DFT results

r2SCAN+U run on Co2O8P2Sr (P-1) finished: net magnetization = 0.0 μB per atom